First-principles data

compound	space group	system	functional	remark	result
diffusion of the pair of substitutional O and a vacancy on N sites along the (10-13) twin boundary in WC-type TaN	-	-	r2SCAN	not checked against measurements	migration barrier along [12̄10] 2.68 eV; migration barrier along [303̄2̄] 5.25 eV; lowest-direction migration energy relative to bulk -1.39 eV; migration barrier in the easiest direction minus the bulk's, plus the segregation energy -5.63 eV
TiN	Fm-3m	Sb migration by the interstitial mechanism	optB86b-vdW on r2SCAN geometries	not checked against measurements	migration barrier in all three dimensions 2.64 eV; dissolution energy of Sb at the rate-limiting saddle point (reference: bulk antimony) 16.77 eV; ΔE (true interstitial − most stable form, on a host atom's site) 1.75 eV; diffusion barrier between interstitial sites, excluding paths that rest on a host atom's site 1.12 eV
AlNi	Pm3̄m	vacancy-mediated Bi diffusion, initial configuration Bi on Ni site plus V(Ni), ground-state pair has Bi shifted to the Al site	optB86b-vdW on r2SCAN geometries	not checked against measurements; an upper bound; activation energies built on it missed their lab check	migration barrier in all three dimensions 2.32 eV; E_saddle,max (solute hops) − E_min (solute–vacancy pair) 1.07 eV
RhAl	Pm-3m	Mn migration by the vacancy mechanism, on Rh's site, paired with a vacancy of Rh	optB86b-vdW on r2SCAN geometries	not checked against measurements; an upper bound; activation energies built on it missed their lab check	migration barrier in all three dimensions 3.16 eV; E_saddle,max (solute hops) − E_min (solute–vacancy pair) 3.09 eV